## In2GaAlSb4 (space group P-4m2, #115), +3% uniaxial deformation along [001], cell otherwise fixed
r²SCAN results
theoretical band gap: 0.20 eV

## MoTe2, 2D slab
DFT-LDA results
in-plane ⟨Y_2D⟩: 90.99 N/m

## Hf4PtSi3 (space group Pm, #6)
MS2 results
remark: doubtful: it includes the strain energy of another functional's geometry
E_f: -0.78 eV per atom

## Ti3AlB (space group Pm-3m), -3.6% uniaxial strain along [110], other dimensions held
SevenNet-0 (machine-learned potential) results
strain-induced change in total energy: 8.472 meV/atom
tension-positive uniaxial stress: -5.453 GPa